Calculated properties

Task: estimate the PBEsol + Landauer transport result for the Σ75 (7-51)[11-2] symmetric tilt grain boundary in CsCl-type RhAl (remark: the same calculation in r2SCAN missed its lab check on pure metals' clean boundaries).
Answer: RA product 2.80 fΩ m², mean electron reflectivity 54.7 % and ballistic Landauer conductance per unit area 0.1956 ×10¹⁵ S/m²

Task: estimate the PBEsol + Landauer transport result for the (103)[010] symmetric tilt grain boundary in C11b WSi2 (remark: the same calculation in r2SCAN missed its lab check on pure metals' clean boundaries; sensitive to the cell, as the crystal has few channels).
Answer: RA product 6.16 fΩ m², mean electron reflectivity 51.2 % and ballistic Landauer conductance per unit area 0.08312 ×10¹⁵ S/m²

Task: estimate the PBEsol + SOC + Landauer transport result for the (11-25)[1-100] symmetric tilt grain boundary of hcp Hf (remark: the same calculation in r2SCAN missed its lab check; a lower structure may exist; may depend on the cell's size).
Answer: RA product 2.81 fΩ m², mean electron reflectivity 61.6 % and ballistic Landauer conductance per unit area 0.2190 ×10¹⁵ S/m²

Task: estimate the PBEsol + SOC + Landauer transport result for the Σ75 (7-51)[11-2] symmetric tilt grain boundary in CsCl-type IrAl (remark: the same calculation in r2SCAN missed its lab check on pure metals' clean boundaries; may not be converged).
Answer: RA product 7.60 fΩ m², mean electron reflectivity 70.0 % and ballistic Landauer conductance per unit area 0.09218 ×10¹⁵ S/m²

Task: estimate the PBEsol + SOC + Landauer transport result for the W-W contact between bcc (001) faces with interfacial N at 8.3 at/nm² (listed from the bottom up, close-packed rows parallel) (remark: the same calculation in r2SCAN missed its lab check on sharp joins of pure metals; an idealized interface).
Answer: RA product 1.40 fΩ m², mean electron reflectivity 53.5 % and ballistic Landauer conductance per unit area 0.3814 ×10¹⁵ S/m²

Q: What does r2SCAN + Landauer transport give for the bcc W(110) / one sheet of graphene / fcc Cu(111) junction (listed from the bottom up, matched at 7:9:9 surface cells, strained by up to 2.6%, each crystal's close-packed rows turned from the last one's by 6° then 0°, taking the sheet's zigzag rows) (remark: this method missed its lab check on sharp joins of pure metals; an idealized interface)?
A: The RA product is 5.91 fΩ m², the average reflection probability R for electrons incident from the lower W side is 82.9 %, the mean electron reflectivity seen from the upper Cu is 87.3 % and the ballistic Landauer conductance per unit area is 0.1440 ×10¹⁵ S/m².

Task: estimate the r2SCAN + Landauer transport result for the Σ11 (113)[1-10] symmetric tilt grain boundary in L12 Al3Sc (remark: this method missed its lab check on pure metals' clean boundaries).
Answer: RA product 1.74 fΩ m², mean electron reflectivity 49.9 % and ballistic Landauer conductance per unit area 0.2866 ×10¹⁵ S/m²

Q: What does LAK + Landauer transport give for the Σ7 (41-50) twin boundary in WC-type TaN (remark: the same calculation in r2SCAN missed its lab check on pure metals' clean boundaries; a lower structure may exist; sensitive to the cell, as the crystal has few channels)?
A: The RA product is 162 fΩ m², the mean electron reflectivity is 82.4 % and the ballistic Landauer conductance per unit area is 0.005091 ×10¹⁵ S/m².

Task: estimate the LAK + Landauer transport result for the hcp Ru(0001) / C49 ZrSi2(001) junction (listed from the bottom up, matched at 17:4 surface cells, strained by up to 1.9%, each crystal's close-packed rows turned from the last one's by 11°) (remark: the same calculation in r2SCAN missed its lab check on sharp joins of pure metals; an idealized interface; may not be converged).
Answer: RA product 3.70 fΩ m², average reflection probability R for electrons incident from the lower Ru side 89.0 %, mean reflection probability, electrons incident from upper ZrSi2 48.8 % and ballistic Landauer conductance per unit area 0.1864 ×10¹⁵ S/m²

Q: What does r2SCAN + Landauer transport give for the asymmetric 35.4° grain boundary (1 -4 1)/(-11 -4 5) (Σ27) in fcc Al (remark: this method missed its lab check; a form of nearly equal energy has another resistance)?
A: The RA product is 0.380 fΩ m², the average electron reflection coefficient, incident from the (1 -4 1) grain is 36.1 %, the average electron reflection coefficient, incident from the (-11 -4 5) grain is 34.5 % and the ballistic Landauer conductance per unit area is 0.9295 ×10¹⁵ S/m².

Q: What does PBEsol + SOC + Landauer transport give for the asymmetric 50.1° grain boundary (2 -3 0)/(-2 8 -7) (Σ39) in fcc Ir (remark: the same calculation in r2SCAN missed its lab check)?
A: The RA product is 0.626 fΩ m², the average electron reflection coefficient, incident from the (2 -3 0) grain is 55.0 %, the average electron reflection coefficient, incident from the (-2 8 -7) grain is 54.4 % and the ballistic Landauer conductance per unit area is 0.8732 ×10¹⁵ S/m².

Q: What does r2SCAN + Landauer transport give for the C11b MoSi2(110) / about 5 Å of melt-quenched TaN / C11b MoSi2(110) junction (mean of 3 small samples, listed from the bottom up, close-packed rows parallel) (remark: this method missed its lab check on sharp joins of pure metals; a learned potential made the glass; sensitive to the cell, as the crystal has few channels)?
A: The RA product is 18.4 fΩ m².

Task: estimate the PBEsol + Landauer transport result for the junction of (111)-oriented fcc rhodium with (001)-oriented B20-phase CoSi (listed from the bottom up, matched at 15:5 surface cells, strained by up to 1.6%, each crystal's close-packed rows turned from the last one's by 3°) (remark: the same calculation in r2SCAN missed its lab check on sharp joins of pure metals; an idealized interface; sensitive to the cell, as the crystal has few channels; its magnetic state is unsure).
Answer: RA product 17.2 fΩ m², average reflection probability R for electrons incident from the lower Rh side 98.1 %, mean reflection probability, electrons incident from upper CoSi 42.5 % and ballistic Landauer conductance per unit area 0.04099 ×10¹⁵ S/m²

Task: estimate the PBEsol + Landauer transport result for the bcc Mo(110) / Os2Al3-type Os2Al3(110) junction (listed from the bottom up, matched at 13:3 surface cells, strained by up to 1.9%, each crystal's close-packed rows turned from the last one's by 2°) (remark: the same calculation in r2SCAN missed its lab check on sharp joins of pure metals; an idealized interface).
Answer: RA product 2.57 fΩ m², average reflection probability R for electrons incident from the lower Mo side 78.2 %, mean reflection probability, electrons incident from upper Os2Al3 54.3 % and ballistic Landauer conductance per unit area 0.2582 ×10¹⁵ S/m²

Q: What does LAK + Landauer transport give for the fcc Cu(111)/H/fcc Cu(111) junction with 7.5 H atoms per nm² (listed from the bottom up, close-packed rows parallel, the two leads aligned) (remark: the same calculation in r2SCAN missed its lab check on sharp joins of pure metals; an idealized interface)?
A: The RA product is 0.157 fΩ m², the mean electron reflectivity is 14.9 % and the ballistic Landauer conductance per unit area is 0.9510 ×10¹⁵ S/m².

Task: estimate the PBEsol + Landauer transport result for the Σ25 (534)[11-2] symmetric tilt grain boundary in fcc Rh (remark: the same calculation in r2SCAN missed its lab check).
Answer: RA product 0.391 fΩ m², mean electron reflectivity 46.6 % and ballistic Landauer conductance per unit area 1.193 ×10¹⁵ S/m²

Q: What does PBEsol + Landauer transport give for the asymmetric 65° grain boundary (5 -2 11)/(-6 -1 9) in D022 Al3Ti (remark: the same calculation in r2SCAN missed its lab check on pure metals' clean boundaries; without spin, though a magnetic state lies lower)?
A: The RA product is 1.95 fΩ m², the average electron reflection coefficient, incident from the (5 -2 11) grain is 50.1 %, the average electron reflection coefficient, incident from the (-6 -1 9) grain is 51.3 % and the ballistic Landauer conductance per unit area is 0.2600 ×10¹⁵ S/m².

Q: What does LAK + Landauer transport give for the Σ57 (227)[1-10] symmetric tilt grain boundary in bcc Mo (remark: the same calculation in r2SCAN missed its lab check)?
A: The RA product is 0.963 fΩ m², the mean electron reflectivity is 53.2 % and the ballistic Landauer conductance per unit area is 0.5529 ×10¹⁵ S/m².

Q: What does PBEsol + Landauer transport give for 7 C atoms per nm² between two hcp Ru(0001) crystals (listed from the bottom up, close-packed rows parallel) (remark: the same calculation in r2SCAN missed its lab check on sharp joins of pure metals; an idealized interface)?
A: The RA product is 0.500 fΩ m², the mean electron reflectivity is 45.8 % and the ballistic Landauer conductance per unit area is 0.9155 ×10¹⁵ S/m².

Q: What does LAK + Landauer transport give for the CsCl-type NiAl(110) / 4 atomic planes of W2N (fcc metal with ordered N in half of its octahedral holes)(001) / CsCl-type NiAl(110) junction (listed from the bottom up, matched at 3:2:3 surface cells, strained by up to 3.7%, each crystal's close-packed rows turned from the last one's by 11° then 11°) (remark: the same calculation in r2SCAN missed its lab check on sharp joins of pure metals; an idealized interface)?
A: The RA product is 2.24 fΩ m², the mean electron reflectivity is 69.6 % and the ballistic Landauer conductance per unit area is 0.3106 ×10¹⁵ S/m².

Q: What does LAK + Landauer transport give for the bcc Mo(110) / Mo-terminated A15 Mo3Si(001) junction (listed from the bottom up, matched at 20:6 surface cells, strained by up to 2%, each crystal's close-packed rows turned from the last one's by 10°) (remark: the same calculation in r2SCAN missed its lab check on sharp joins of pure metals; an idealized interface; may not be converged)?
A: The RA product is 1.47 fΩ m², the average reflection probability R for electrons incident from the lower Mo side is 64.2 %, the mean reflection probability, electrons incident from upper Mo3Si is 51.5 % and the ballistic Landauer conductance per unit area is 0.3932 ×10¹⁵ S/m².

Q: What does r2SCAN + Landauer transport give for the bcc Mo(110) / 4 atomic planes of bcc Ta(110) / hcp Ru(0001) junction (listed from the bottom up, matched at 5:5:6 surface cells, strained by up to 2.6%, each crystal's close-packed rows turned from the last one's by 0° then 19°) (remark: this method missed its lab check on sharp joins of pure metals; an idealized interface)?
A: The RA product is 1.75 fΩ m², the average reflection probability R for electrons incident from the lower Mo side is 63.9 %, the mean electron reflectivity seen from the upper Ru is 76.5 % and the ballistic Landauer conductance per unit area is 0.4009 ×10¹⁵ S/m².

Task: estimate the LAK + Landauer transport result for the Si-terminated fluorite CoSi2(111) / 7 atomic planes of Ta-terminated rock-salt TaN(111) / Si-terminated fluorite CoSi2(111) junction (listed from the bottom up, matched at 9:13:9 surface cells, strained by up to 0.4%, each crystal's close-packed rows turned from the last one's by 14° then 14°, the two leads aligned) (remark: the same calculation in r2SCAN missed its lab check on sharp joins of pure metals; an idealized interface; a lower structure may exist).
Answer: RA product 6.42 fΩ m², mean electron reflectivity 84.0 % and ballistic Landauer conductance per unit area 0.1308 ×10¹⁵ S/m²

Q: What does PBEsol + SOC + Landauer transport give for the (50-52) twin boundary in WC-type WC (remark: the same calculation in r2SCAN missed its lab check on pure metals' clean boundaries)?
A: The RA product is 9.99 fΩ m², the mean electron reflectivity is 73.4 % and the ballistic Landauer conductance per unit area is 0.07350 ×10¹⁵ S/m².

Q: What does PBEsol + Landauer transport give for the fcc Cu(111) / 11 atomic planes of Ta-terminated WC-type TaN(0001) / fcc Cu(111) junction (listed from the bottom up, matched at 4:3:4 surface cells, strained by up to 0.4%, each crystal's close-packed rows turned from the last one's by 30° then 30°, the two leads aligned) (remark: the same calculation in r2SCAN missed its lab check on sharp joins of pure metals; an idealized interface; tunneling, so only an order of magnitude)?
A: The RA product is 1290 fΩ m², the mean electron reflectivity is 99.9 % and the ballistic Landauer conductance per unit area is 0.0007755 ×10¹⁵ S/m².

Q: What does r2SCAN + Landauer transport give for hcp Ru(0001) (bottom) / Ru2Al3(110) in the Os2Al3 structure (top) (listed from the bottom up, matched at 15:3 surface cells, strained by up to 1.8%, each crystal's close-packed rows turned from the last one's by 25°) (remark: this method missed its lab check on sharp joins of pure metals; an idealized interface)?
A: The RA product is 1.92 fΩ m², the average reflection probability R for electrons incident from the lower Ru side is 81.5 %, the mean reflection probability, electrons incident from upper Ru2Al3 is 39.1 % and the ballistic Landauer conductance per unit area is 0.3139 ×10¹⁵ S/m².

Q: What does r2SCAN + Landauer transport give for the Σ17 (530)[001] symmetric tilt grain boundary in bcc Ta (remark: this method missed its lab check)?
A: The RA product is 0.648 fΩ m², the mean electron reflectivity is 52.9 % and the ballistic Landauer conductance per unit area is 0.8167 ×10¹⁵ S/m².

Q: What does LAK + Landauer transport give for the bcc Mo(110) / 3 atomic planes of O-terminated monoclinic MoO2(010) / bcc Mo(110) junction (listed from the bottom up, matched at 12:3:12 surface cells, strained by up to 2.8%, each crystal's close-packed rows turned from the last one's by 12° then 12°) (remark: the same calculation in r2SCAN missed its lab check on sharp joins of pure metals; an idealized interface; a layer is distorted or partly rebuilt; a lower structure may exist)?
A: The RA product is 1.26 fΩ m², the mean electron reflectivity is 58.9 % and the ballistic Landauer conductance per unit area is 0.4663 ×10¹⁵ S/m².

Q: What does PBEsol + SOC + Landauer transport give for the junction of (111)-oriented fcc iridium with (0001)-oriented C40-phase NbSi2 (listed from the bottom up, matched at 3:1 surface cells, strained by up to 0.9%, close-packed rows parallel) (remark: the same calculation in r2SCAN missed its lab check on sharp joins of pure metals; an idealized interface)?
A: The RA product is 2.27 fΩ m², the average reflection probability R for electrons incident from the lower Ir side is 85.8 %, the mean reflection probability, electrons incident from upper NbSi2 is 29.4 % and the ballistic Landauer conductance per unit area is 0.2534 ×10¹⁵ S/m².

Task: estimate the LAK + Landauer transport result for the (11-22)[1-100] symmetric tilt grain boundary of hcp Os (remark: the same calculation in r2SCAN missed its lab check).
Answer: RA product 0.569 fΩ m², mean electron reflectivity 43.3 % and ballistic Landauer conductance per unit area 0.7611 ×10¹⁵ S/m²

Task: estimate the PBEsol + Landauer transport result for the Σ13 (431)[-111] symmetric tilt grain boundary in CsCl-type NiAl (remark: the same calculation in r2SCAN missed its lab check on pure metals' clean boundaries).
Answer: RA product 0.822 fΩ m², mean electron reflectivity 46.2 % and ballistic Landauer conductance per unit area 0.5625 ×10¹⁵ S/m²

Task: estimate the r2SCAN + Landauer transport result for the (110) bcc W/(0001) C40 TaSi2 stack (listed from the bottom up, matched at 11:4 surface cells, strained by up to 1.9%, each crystal's close-packed rows turned from the last one's by 11°) (remark: this method missed its lab check on sharp joins of pure metals; an idealized interface).
Answer: RA product 2.99 fΩ m², average reflection probability R for electrons incident from the lower W side 75.3 %, mean reflection probability, electrons incident from upper TaSi2 42.6 % and ballistic Landauer conductance per unit area 0.1972 ×10¹⁵ S/m²